DFT results

compound & symmetry & system & theory & result \\
\hline
delta-TiH$_{2}$ & Fm$\bar{3}$m, #225 & - & DFT (PBE) & near-Fermi-level density of states (DOS, window half-width ≈ 0.4 eV) 0.456 states/eV per atom \\
ReWS$_{4}$ & Pm, #6 & freestanding sheet, 1L & PBE+D3(BJ) & cleavage energy 0.58 J m-2 \\
(001)-oriented MgZr$_{2}$O$_{5}$ surface & Cmcm, #63 & 5.2 Å thin film & SevenNet-0+D3(BJ) (machine-learned potential) & surface energy 1.71 J m-2 \\
(11$\bar{2}$0)-oriented AlGa$_{2}$As$_{3}$ surface & P3m1, #156 & 6.0 Å thin film & DFT (PBEsol) & surface energy 0.77 J m-2 \\